DFT results

Within r²SCAN, Cl_i in Mg2As2O7·2H2O in P2_1/c is found to have a binding energy (BE) of one additional Cl atom of -1.73 eV, a change in cell volume induced by one extra chlorine atom of 18.8 Å^3 and a M_tot(host cell + one Cl atom) − M_tot(host cell) of 1 μB.

Within r²SCAN, O_i in Sc3YO6 in Ia-3 is found to have a binding energy (BE) of one additional O atom of -1.29 eV, a change in cell volume induced by one extra oxygen atom of 7.7 Å^3 and a M_tot(host cell + one O atom) − M_tot(host cell) of 0.00 μB.

The (211) facet of GaFeLa2O6 in P2_1/c was studied in r²SCAN+U (remark: perhaps lowered by a distortion), where its specific surface energy equals 1.16 J/m^2.

Sc4YLa3O12 in Pm was studied in a fit to the RPA's screening (on r²SCAN's bands), where its screening parameter equals 1.45 Å⁻¹.